harmonic transition-state theory on RPBE//rev-vdW-DF2 run on the reaction RhCl(PF3)2* → Rh(PF3)2* + Cl* on Rh(111) precovered with 23.5 B per nm², 1.57 nm² cell (remark: the layer has a lower arrangement that the search missed; the surface itself rearranges; the search may have missed a lower arrangement of the layer; no saddle, and the path may rise further; may be too fast, as any rise to the separated fragments isn't counted) finished: log10 of the fraction of gas-phase collisions with the surface that lead to reaction at 300 °C = 0.0
ωB97M-V/C-PCM//B3LYP-D4 run on aqueous cleavage of the Si-H bond of Si-H at a corner of a ten-atom cage cut from silicon and capped with H, as on a (111) face (a cluster model of silicon) by F⁻ with NH4⁺, 3 additional explicit water molecules, 1 M preassociated etchant, associative pathway (remark: this method missed its lab check; no saddle was found, so a constrained structure stands in for it; in ωB97M-V/SMD it lies below a neighboring minimum, so is no barrier from that side) finished: Gibbs free energy of the first transition state (Si-F bond formation) relative to the separated reactants at 25 °C = 56.6 kJ mol⁻¹
r2SCAN on HSE06 geometries run on hexagonal La₂O₃, Hf_La-V_O associate, charge 0, spin 1/2, on the O site with 4 La at a mean 2.39 Å, about Cs symmetry, nucleus: La with 7 O at 2.37 to 2.88 Å, 3.75 Å from the atom with the most spin, mean of 2 alike (remark: hardly checked against measurements for such a metal; this charge is never the stable one; the orbital term is left out, and may be large; the isotropic part lacks core polarization) finished: isotropic hyperfine constant a_iso of ¹³⁹La = -14.7 MHz, anisotropic HF constant b of ¹³⁹La (defined by A∥ = a + 2b) = 2.37 MHz
rev-vdW-DF2 run on N₂H₄* on CH₂CHCHCH₂-precovered Mo(110), 1.8 CH₂CHCHCH₂ nm⁻², simulation cell of 1.12 nm² in the surface plane (remark: the layer has a lower arrangement that the search missed) finished: Bader net charge Q_ads = -0.01 e, Δφ on adsorption = -0.74 eV, maximum harmonic vibrational wavenumber of the adsorbate = 3329 cm-1
HSE06 at r2SCAN's lattice run on zincblende AlAs [F4̄3m, cubic], O_As defect, q = +1, C3v (remark: the structure may be metastable in r2SCAN) finished: average distance between the defect O and its 3 neighbouring Al atoms in a supercell of 64 lattice sites sampled at a single k-point = 1.933 Å
RPBE//rev-vdW-DF2 run on CH₃CCHCCH₂* → CH₂CCHCCH₂* + H* step on the (001) face of Al/Cu-terminated η2-CuAl, indexed with b < c < a finished: activation barrier relative to the adsorbed reactant = 1.47 eV
LC-ωPBE-D3(BJ)/SMD//B3LYP-D4 run on Si-O bond cleavage in the Si(OH)₃-OC₂H₅ cluster model of deposited SiO₂ by H₃PO₄ in aqueous solution, 3 added explicit waters, c(etchant) = 1 mol/L, along the associative path (remark: this method missed its lab check; the change with temperature is unreliable) finished: per-bond log10 TST rate (rate in s⁻¹) for 1 M etchant at T = 80 °C = 2.2, per-bond log10 TST rate (rate in s⁻¹) for 1 M etchant at T = 160 °C = 2.0
rev-vdW-DF2 run on SiBrCH₃ adsorbate on Mo₅Si₃(110), Si-terminated (remark: this method missed its lab check) finished: formation energy w.r.t. CH₄(g) + SiH₄(g) + HBr(g) + H₂(g) = -1.74 eV
HSE06 on r2SCAN geometries run on amorphous InGaZnO_x (In/Ga/Zn molar ratio 2/1/3), O atom (bonded to 1 In and 3 Zn; 3.69 Å from the defect) at interstitial H (charge -1; as a hydroxyl; nearest metals Zn at 2.5 Å, Zn at 2.6 Å, In at 2.8 Å, Ga at 3.0 Å and In at 3.2 Å) (remark: such values missed their lab check; a learned potential made the glass; it may ionize in a larger cell; metals trap two of the electrons, and in HSE06 such forms are almost never as stable as charge +1; includes a lasting rearrangement of the glass) finished: ¹⁷O quadrupole coupling C_Q (eQV_zz/h) = -2.03 MHz
DD-r2SCAN run on diamond cubic Si [Fd-3m], Zn on Si's site next to Zn on Si's site, in its lowest form at each charge (remark: the spin is unsure) finished: charge-state transition level (-1/0) referenced to the VBM = 0.33 eV, pressure coefficient of ε(0/-1) − EV = 1 meV/GPa, pressure coefficient of the energy separation from the (0/-1) level up to the CBM = -18 meV/GPa
B3LYP-D4/C-PCM run on third transition state of the Y-O bond rupture mechanism in the wet etching of Y₂O₃ by aqueous HF₂⁻ (cluster model Y(OH)₂(H₂O)-OY(OH)₂(H₂O)), 3 further explicit waters, etchant at 1 mol/L, a path on which the metal first binds the new group; at this point: Y-O breaks finished: magnitude of the unstable-mode frequency = 49 cm-1
HSE06 on r2SCAN geometries run on amorphous Ga₂O₃ (a-Ga₂O₃), O atom (bonded to 3 Ga; 2.48 Å from the defect) at an O vacancy holding one H (charge -1; as H on metal; the missing O was bonded to 3 Ga; nearest metals Ga at 2.0 Å, Ga at 2.0 Å, Ga at 2.6 Å, Ga at 2.7 Å and Ga at 3.0 Å) (remark: such values missed their lab check; a learned potential made the glass; metals trap two of the electrons) finished: ¹⁷O quadrupole coupling C_Q (eQV_zz/h) = 4.84 MHz
HSE run on alpha-Al₂O₃ [R3̄c, rhombohedral], As_Al defect, total magnetization (μB): 1 for q = -3, 0 for q = -4, metastable minimum for q = -4 (remark: one charge is never the lowest (negative U); an unsure charge correction) finished: charge-state transition level (-4/-3) referenced to the VBM = 7.39 eV, charge-state transition level (-4/-3) under the CBM = 0.73 eV
RPBE//rev-vdW-DF2 run on the reaction Co(cyclo[C(CHCH3)CHCHCHCH])(EtCp)* → Co(EtCp)* + cyclo[C(CHCH3)CHCHCHCH]* on Co/Si-terminated CoSi2(110) finished: activation barrier relative to the adsorbed reactant = 0.46 eV
harmonic transition-state theory on r2SCAN+rVV10//rev-vdW-DF2 run on the reaction HCOOH* → HCOO* + H* on Ru(10-15) precovered with 2.4 Me-amd per nm², 1.69 nm² cell, Me-amd: N,N'-dimethylacetamidinate (remark: the same calculation in rev-vdW-DF2 missed its lab check on clean surfaces' barriers; any barrier to entering the layer is left out) finished: common logarithm of the reaction probability per surface collision from the gas phase at 300 °C, layer blocking not included = 0.0
r²SCAN run on a-GaZnO (Ga:Zn = 2:1), O atom (neighbours Ga at 1.80 Å (which has 4 O), Ga at 1.83 Å (4 O), Zn at 2.22 Å (5 O); 3.14 Å from the defect) at an O vacancy holding one H (charge +1; as H on metal; the missing O was bonded to 3 Ga; nearest metals Ga at 1.8 Å, Ga at 1.9 Å, Ga at 2.8 Å, Ga at 3.5 Å and Ga at 3.7 Å) (remark: not checked against measurements; a learned potential made the glass; includes a lasting rearrangement of the glass; without the cell's charged background, about 0.2 eV higher per unit of positive charge; with the core hole its sign may differ) finished: O 1s BE shift (initial state only) vs. mean O BE of the defect-free film = -0.19 eV, O 1s BE shift (initial state only, same atom, defective minus pristine) = -0.31 eV